Simulation summary

amorphous HfO$_2$ surface with 6.7 OH groups per nm², band of the Si-O stretch of O bonded to Hf and Si (one mode per cell) at the reacting site after the step O-H* + SiMe3(NMe2) → O-SiMe3* + HNMe2, 1.2 nm² cell by rev-vdW-DF2 (remark: such values missed their lab check in r2SCAN+rVV10; one small patch, and a learned potential made the glass; the product may have lower forms) => harmonic wavenumber 925 cm-1
gas-phase reaction W(CH$_3$)$_4$(NH$_2$)$_2$ + NH$_3$ → W(CH$_3$)$_3$(NH$_2$)$_3$ + CH$_4$ by transition-state theory with Eckart tunneling on ωB97M-V//ωB97X-D3(BJ) (remark: this method missed its lab check on rates) => log10 of the reaction probability per collision (100 °C, high-pressure limit) -13.8, log10 of the reaction probability per collision (200 °C, high-pressure limit) -12.2, log10 of the reaction probability per collision (300 °C, high-pressure limit) -11.0, log10 of the reaction probability per collision (400 °C, high-pressure limit) -10.1
diplatinum silicide (Pt$_2$Si) [I4/mmm], substrate-free layer, 0.61 nm thick, parallel to the (112) plane, 3 atomic layers, 300 K, current along [11-1] by RPBE on rescaled r²SCAN geometries (remark: not checked against measurements) => ballistic conductance per width 5.54 G₀/nm, ballistic conductance per cross-sectional area 0.695 ×10¹⁵ S/m², ratio to the bulk's ballistic conductance per area 0.886, ratio to the bulk's conductivity (at the same constant relaxation time) 0.827
HF-mediated Si–O bond scission in the SiO$_2$ model cluster Si(OH)$_2$F-OSi(OH)$_3$ in water, 1 further explicit water, etchant at 1 mol/L, associative path by r²SCAN-D4/SMD//B3LYP-D4 (remark: this method missed its lab check) => Gibbs energy of the reactant complex relative to the separated reactants (25 °C) 15.1 kJ/mol, Gibbs energy of the first transition state relative to the separated reactants (Si-F forms and H transfer, 25 °C) 37.5 kJ/mol, Gibbs energy of the first intermediate relative to the separated reactants (adduct, 25 °C) 24.8 kJ/mol, Gibbs energy of the second intermediate relative to the separated reactants (adduct, 25 °C) 14.4 kJ/mol, Gibbs energy of the third transition state relative to the separated reactants (2 H transfers, 25 °C) 45.5 kJ/mol, Gibbs energy of the third intermediate relative to the separated reactants (adduct, 25 °C) 29.6 kJ/mol
V_O defect in the interface region of GeO$_2$ on Ge(110), 5.2 Å into the amorphous GeO2 from interface 1, at a site bonded to 2 Ge by DFT-HSE06 (remark: one site in one model; this method missed its lab check) => isotropic Ge-73 hyperfine coupling of the atom with the most spin (charge state +1) -575.5 MHz
amorphous InGaZnO4, reaction In-O + H2 → In-H + H-O of one molecule with one In-O bond, lowest found in a search over such bonds by r²SCAN+rVV10 (remark: this method missed its lab check on reaction energies; a learned potential made the glass; the search is unsure in glasses with a metal; reducing the cations instead may be far more favourable; may be too high, as the bonds picked for it gave no value; includes a lasting rearrangement of the glass) => reaction energy (from the free gas and the empty glass, negative if favourable) -0.14 eV
2H-aluminium nitride, vacancy–C defect pair (VAl–CN), net spin 1 μB at charge +1 and 0 μB at charge 0, in a metastable form at charge +1 by DFT-HSE06 (remark: it has rearranged away from the named sites; one charge is never the lowest (negative U); the same atoms are lower as another defect; such energies were too low in their lab check) => vertical emission energy if radiative (electron capture at charge +1) 2.60 eV, vertical photoionization energy (electron release from charge 0) 4.39 eV, vertical emission energy if radiative (hole capture at charge 0) 1.21 eV, vertical photoionization energy (hole release from charge +1) 3.00 eV
(100) surface of Si$_{0.5}$Ge$_{0.5}$ in the 2×1 reconstruction with one H at each end of every dimer, etch step (*Ge)2(*GeH)Si(OH) + H2O(g) → (*Ge)2Si(OH)2 + *GeH2 (H2O breaking the Si-Ge dimer bond), at the Si that starts bonded to O at 1.66, Ge at 2.39, Ge at 2.39 and Ge at 2.46 Å, whose 2.46 Å bond breaks, 1.22 nm² cell by rev-vdW-DF2//r²SCAN+rVV10 (remark: not checked against measurements; one random arrangement of the alloy) => adsorption energy before reaction (negative if bound) -0.49 eV
zinc monoxide, technetium on the zinc site, charge +2, spin 1/2, about Cs symmetry, nucleus: Zn with 4 O at 1.92 to 2.10 Å, 3.04 Å from the atom with the most spin, mean of 2 alike by r²SCAN on HSE06 geometries (remark: the ground state is unsure; the isotropic part lacks core polarization) => isotropic ⁶⁷Zn hyperfine coupling a 4.45 MHz, axial ⁶⁷Zn hyperfine coupling b (A∥ = a + 2b) 0.25 MHz
Al(C2H5)2I adsorbed on Al/Cu-terminated θ-CuAl2(101) by detailed balance with unit sticking on r²SCAN+rVV10//rev-vdW-DF2 (remark: the same calculation in rev-vdW-DF2 missed its lab check on binding energies; a bond is so stretched that an adsorbate may be little more than its pieces) => log10 of the desorption rate constant in s⁻¹ (200 °C) -3.2, log10 of the desorption rate constant in s⁻¹ (300 °C) 0.2, log10 of the desorption rate constant in s⁻¹ (400 °C) 2.6
a-Si$_3$N$_4$ with 4.3 NH$_2$ sites and 4.3 NH sites per nm² of surface, C atom (in a molecule with no bond to the surface; bonded to 3 H and O) of intact adsorbed MeOH, coverage 0.86 per nm² by r²SCAN ΔSCF on r²SCAN+rVV10 geometries (remark: its lab check passed, but had no case like this; one small patch, and a learned potential made the glass; the surface is metastable, as it has a lower form) => core-level C 1s binding energy (from the vacuum level of the adsorbate-free surface, calibrated to one measured line) 290.62 eV
4H-carborundum, Mg–Mg defect pair (MgSi–MgSi), on the hexagonal site of Si and the quasi-cubic site of Si, net spin 2 μB at charge 0 and 3 μB at charge -1, in a metastable form at charge -1 by DFT-r2SCAN (remark: the spin is unsure; may be a broken-symmetry spin state; such energies were too low in their lab check) => vertical emission energy if radiative (electron capture at charge 0) 1.99 eV, vertical photoionization energy (electron release from charge -1) 2.41 eV, vertical emission energy if radiative (hole capture at charge -1) 0.20 eV, vertical photoionization energy (hole release from charge 0) 0.62 eV
a-InGaO (In:Ga = 1:2), O atom (bonded to 1 In and 2 Ga; 3.71 Å from the defect) at interstitial H (charge +1; as a hydroxyl; nearest metals Ga at 2.4 Å, In at 2.8 Å, Ga at 2.8 Å, In at 3.0 Å and Ga at 3.1 Å) by LAK on r²SCAN geometries (remark: such values missed their lab check; a learned potential made the glass) => quadrupole coupling C_Q of ¹⁷O 5.16 MHz
unsupported 6-cation-layer ZrO$_2$ (001) slab cleaved from the monoclinic P21/c phase, 2×1 cell, bare, doped with 2 Y for Zr and 1 O vacancy per 54 Å² cell, dopants in the outermost cation layer by r²SCAN+rVV10 (remark: not checked against measurements) => mean change on doping in the bond vectors of cation layer 1 (counted from the face near the dopants) 0.66 Å, mean change on doping in the bond vectors of cation layer 2 (counted from the face near the dopants) 0.29 Å, mean change on doping in the bond vectors of cation layer 3 (counted from the face near the dopants) 0.14 Å, mean change on doping in the bond vectors of cation layer 4 (counted from the face near the dopants) 0.07 Å, mean change on doping in the bond vectors of cation layer 5 (counted from the face near the dopants) 0.05 Å, mean change on doping in the bond vectors of cation layer 6 (counted from the face near the dopants) 0.04 Å
a 4-atom Bi cluster on bare WC(0001), ending in W, unreacted with the surface by RPBE (remark: the same calculation in r2SCAN+rVV10 missed its lab check; a larger cell may hold a lower, longer shape) => energy of the heaped or upright form less the flat-lying form 2.48 eV
Fe6 cluster on Ti(0001), lowest form found, unreacted with the surface by r²SCAN+rVV10 (remark: this method missed its lab check; a larger cell may hold a lower, longer shape; the slab's magnetism may be an artefact; its magnetic state differs between methods) => binding energy per atom against isolated adatoms (positive if bound) 0.41 eV, energy to detach one atom as an isolated adatom 0.35 eV, energy per atom relative to the bulk metal 0.56 eV, binding energy per atom against free atoms (positive if bound) 4.32 eV, energy to split into adsorbed clusters of 4 and 2 atoms 0.62 eV
non-polar orthorhombic (Pbcn) Hf0.75Zr0.25O2 with Sc on 6.25% of the cation sites and compensating vacancies on 1.56% of the O sites, stress-free, one quasi-random Hf23Zr7Sc2O63 cell by HSE06 on r²SCAN+rVV10 geometries (remark: not checked against measurements) => energy relative to the polar Pca21 phase 26.7 meV per formula unit
iridium(IV) oxide (IrO$_2$) [P4$_2$/mnm], Zn replacing Ir (ZnIr) by RPBE on r²SCAN geometries (remark: not checked against measurements) => solution energy (against bulk Zn and bulk Ir) -1.20 eV
zircon (ZrSiO$_4$), P–Al defect pair (PSi–AlSi), in its lowest form at each charge by DFT-r2SCAN (remark: the pair may not be bound; not checked against measurements) => transition level above valence band (0/-2) 4.99 eV, pressure coefficient of the transition level's height above the valence band (0/-2) 26 meV/GPa, pressure coefficient of the transition level's depth below the conduction band (0/-2) 2 meV/GPa
a-In–Ga–Zn–O with cation ratio In:Ga:Zn = 1:1:2, O atom (bonded to 1 In and 2 Zn; to 2 In and 2 Zn without the defect; 3.66 Å from the defect) at an O vacancy (charge +2; the missing O was bonded to 2 In and 2 Zn; nearest metals Zn at 2.3 Å, In at 2.3 Å, In at 2.4 Å, Zn at 2.9 Å and Zn at 3.2 Å) by HSE06 on r²SCAN geometries (remark: such values missed their lab check; a learned potential made the glass; includes a lasting rearrangement of the glass) => quadrupole coupling C_Q of ¹⁷O -2.99 MHz
a-GaZnO (Ga:Zn = 2:1), O atom (bonded to 2 Ga and 1 Zn; 3.35 Å from the defect) at interstitial H (charge +1; as a hydroxyl; nearest metals Ga at 2.5 Å, Ga at 2.6 Å, Ga at 2.7 Å, Zn at 2.9 Å and Ga at 2.9 Å) by DFT-r2SCAN (remark: not checked against measurements; a learned potential made the glass; includes a lasting rearrangement of the glass; without the cell's charged background, about 0.2 eV higher per unit of positive charge; with the core hole its sign may differ) => initial-state O 1s binding-energy shift (relative to its element's mean in the defect-free film) 0.04 eV, initial-state O 1s binding-energy shift (relative to the same atom without the defect) 0.25 eV
uncovered (111) face of copper, C atom (in C8H24N4Ta; bonded to 3 H and N; one of 8 alike) of the adsorbed product of the step Ta(NMe2)5 → Ta(NMe2)4* + NMe2*, coverage 1.14 per nm² by r²SCAN ΔSCF on r²SCAN+rVV10 geometries (remark: not checked against measurements; the product may have lower forms; the hole is probably overscreened in this small cell) => core-level C 1s binding-energy shift (relative to C bonded to 3 H and N in gaseous Ta(NMe2)5, after adding the adsorbate-free surface's work function) 0.45 eV, final-state (screening) part of the C 1s shift (relative to C bonded to 3 H and N in gaseous Ta(NMe2)5, after adding the adsorbate-free surface's work function) -1.91 eV
CH3CH(CH3)OH adsorbed on Ru(0001) precovered with 2.9 tmm per nm², 1.02 nm² cell, tmm: trimethylenemethane by rev-vdW-DF2 (remark: this method missed its lab check on clean surfaces) => adsorption energy (negative if bound) -0.34 eV
wurtzite gallium mononitride [P6$_3$mc], F–P defect pair (F$_\text{i}$–P$_\text{N}$), net spin 1 μB at charge +2 and 0 μB at charge +1, in a metastable form at charge +1 by HISS (remark: it has rearranged away from the named sites; one charge is never the lowest (negative U)) => mass-weighted displacement ΔQ between the charge states (+2/+1) 2.74 amu^½ Å, largest displacement of an atom between the charge states (+2/+1) 0.34 Å
amorphous Al$_2$O$_3$ film with TaN(001) top and bottom electrodes and 4.8 × 10¹⁴ cm⁻² of extra oxygen, Ta atom (bonded to 5 N at 2.05 to 2.18 Å; 2.2 Å from the defect's centre; in the electrode's outer plane) at an O vacancy (2.0 Å into the amorphous Al2O3 from the electrode's outer plane) in a stack by LAK ΔSCF on r²SCAN geometries (remark: atoms' shifts narrowly missed their lab check; one small model of the interface; the stack has a lower, rebuilt form; includes a wider rearrangement of the stack) => core-level Ta 4f binding-energy shift (relative to the same atom without the defect) -0.30 eV
loss of one F atom from adsorbed MoOF$_4$ to the Mo(110) surface, leaving MoOF$_3$* and F*, at a CO precoverage of 10.7 per nm², 1.12 nm² cell by harmonic transition-state theory on r²SCAN+rVV10//rev-vdW-DF2 (remark: the same calculation in rev-vdW-DF2 missed its lab check on clean surfaces' barriers; any barrier to entering the layer is left out; may be too fast, as any rise to the separated fragments isn't counted) => log10 of the reaction probability per collision from the gas (300 °C, if the layer doesn't block it) 0.0
La$_2$Hf$_2$O$_7$ with an amorphous structure, reaction Hf-O + NH3 → Hf-NH2 + H-O of one molecule with one Hf-O bond, at one 2.03 Å bond picked for a low transition state, with the attacked Hf bonded to 6 O, and the leaving O to 1 Hf and 3 La at angles of 87°, 95° and 96° to the bond by r²SCAN+rVV10 (remark: this method missed its lab check on reaction energies; a learned potential made the glass; other bonds change too; the search is unsure in glasses with a metal; the attacked bond doesn't fully break) => reaction energy (from the free gas and the empty glass, negative if favourable) 0.31 eV
the reaction Co(EtCp)2* → Co(cyclo[C(CHCH3)CHCHCHCH])(EtCp)* + H* on Si-terminated CoSi2(111) precovered with 2.7 N(CH3)2 per nm², 1.49 nm² cell by harmonic transition-state theory on rev-vdW-DF2 (remark: this method missed its lab check on clean surfaces' barriers; may be too fast, as any rise to the separated fragments isn't counted) => log10 of the forward rate constant in s⁻¹ (200 °C) 2.0, log10 of the forward rate constant in s⁻¹ (300 °C) 3.9, log10 of the forward rate constant in s⁻¹ (400 °C) 5.3, log10 of the reaction probability per collision from the gas (300 °C, if the layer doesn't block it) -3.5
CuAl [C2/m], Cl at a vacancy of Cu near Cu on Al's site, replacing one 2d Al atom, cell with β = 125° by RPBE (remark: not checked against measurements) => formation energy relative to that of off-center Cl on Al's site, at the 2d Al site -0.21 eV
Si on Ni's site in amorphous Ni50Ta50, mean over sites by DFT-r2SCAN (remark: not checked against measurements; a learned potential made the glass; only 2 sites gave a value; sites were chosen for an easy hop of the host's atom) => binding energy to a neighbouring Ni vacancy (positive if they attract) -0.07 eV, barrier to hop into a neighbouring Ni vacancy 1.46 eV
amorphous In-Ga-Zn oxide (In:Ga:Zn = 5:1:3), Zn atom (bonded to 4 O; 3.13 Å from the defect) at an O vacancy (charge +2; the missing O was bonded to 3 In and 1 Zn; nearest metals Zn at 2.1 Å, In at 2.5 Å, In at 2.6 Å, In at 2.8 Å and Zn at 3.1 Å) by HSE06 on r²SCAN geometries (remark: such values missed their lab check; a learned potential made the glass; includes a lasting rearrangement of the glass) => quadrupole coupling C_Q of ⁶⁷Zn -6.0 MHz
gaseous SeCl, name: selenium monochloride by G0W0@ωB97X-D3(BJ)//ωB97X-D3(BJ) (remark: not checked against measurements) => binding energy of occupied level 7 (counted from the highest, with levels of like energy grouped) 14.0 eV, binding energy of occupied level 8 (counted from the highest, with levels of like energy grouped) 14.3 eV, binding energy of occupied level 9 (counted from the highest, with levels of like energy grouped) 20.9 eV, binding energy of occupied level 10 (counted from the highest, with levels of like energy grouped) 21.9 eV, binding energy of occupied level 11 (counted from the highest, with levels of like energy grouped) 26.6 eV